Simulation summary

Q: What does r2SCAN meta-GGA give for Fe<sub>3</sub>GeAs<sub>2</sub> (P-62m, No. 189)?
A: The V/N is 15 Å³/atom.

Q: What does optB86b-vdW give for OH2Br2 (P21)?
A: The net magnetization is 0.0 μB per atom.

Task: estimate the r2SCAN+rVV10 result for HgBi<sub>2</sub>O<sub>2</sub>Br<sub>2</sub> (I4/mmm, No. 139).
Answer: formation energy from the elements -1.1 eV per atom

Q: What does r2SCAN+U give for WScO<sub>4</sub> (Pnc2, No. 30)?
A: The maximum altermagnetic spin splitting is 0.23 eV, the average altermagnetic (AM) splitting of opposite-spin bands is 0.080 eV and the energy of the lowest non-altermagnetic order relative to the lowest altermagnetic order is -0.2 meV per magnetic atom.

Task: estimate the r2SCAN meta-GGA result for BiMnLi (P4/nmm, No. 129).
Answer: max. atomic moment 4.15 μB and magnetization 0.00 T

Q: What does HSE06 hybrid DFT give for VAlLiF<sub>6</sub> (P-31c, No. 163)?
A: The Heyd–Scuseria–Ernzerhof (HSE06) energy gap E<sub>g</sub> is 5.13 eV.

Q: What does r2SCAN meta-GGA give for potassium cyanide (Pmmn, No. 59)?
A: The density ρ is 1.60 g/cm³, the energy relative to competing phases is 121 meV atom⁻¹ and the E<sub>coh</sub> is 4.79 eV per atom.
As measured, KCN (Fm-3m) has a density of 1.56 g/cm³ (given as specific gravity).

Q: What does r2SCAN+rVV10 give for Na3Ti6NbO16 (P21/m)?
A: The net magnetization is 0.0 μB per atom.

Task: estimate the r2SCAN meta-GGA result for EuB<sub>2</sub>O<sub>3</sub>F<sub>2</sub> (Pmn2<sub>1</sub>, No. 31) (remark: the magnetic order is undecided).
Answer: max. atomic moment 6.77 μB, magnetization 0.93 T and energy advantage of parallel spin alignment over the best alternative arrangement 0.0 meV per magnetic atom

Task: estimate the r2SCAN meta-GGA result for NpRu2Al (Fm-3m).
Answer: net magnetization 0.7 μB per atom

Q: What does r2SCAN+U+rVV10 give for FeNaK<sub>3</sub>Cl<sub>6</sub> (P-1, No. 2)?
A: The density ρ is 1.80 g/cm³ and the energy relative to competing phases is 102 meV atom⁻¹.
As measured, FeNaK3Cl6 (rinneite, R-3c) has a density of 2.347 g/cm³.

Q: What does r2SCAN+U give for MnWO3F3 (P1)?
A: The V/N is 13 Å³/atom.

Q: What does r2SCAN meta-GGA give for hexagonal nickel nitride?
A: The V/N is 10 Å³/atom.

Q: What does DD-r2SCANH with spin-orbit coupling give for BiCa<sub>4</sub>Br<sub>5</sub> (C2/m, No. 12)?
A: The calculated band-gap energy is 2.4 eV.

Task: estimate the DFT (PBE) result for HoCoGa₅ (P4/mmm, No. 123).
Answer: formation energy from the elements -0.5 eV per atom

Task: estimate the r2SCAN meta-GGA result for Li<sub>8</sub>NaNSe<sub>3</sub> (Pm-3m, No. 221).
Answer: formation energy from the elements -1.1 eV per atom